1. Ta3C in R-3m, dilute Te solute: r2SCAN E$_{sol}$(Te_C) 6.42 eV, heat of solution of tellurium on the carbon sublattice at the solubility limit 7.24 eV, change in supercell volume on replacing one carbon atom with tellurium 21.6 Å^3
2. Nb4AlC3 in P63/mmc, dilute Te solute: r2SCAN E$_{sol}$(Te_C) 6.15 eV, heat of solution of tellurium on the carbon sublattice at the solubility limit 6.85 eV, change in supercell volume on replacing one carbon atom with tellurium 19.0 Å^3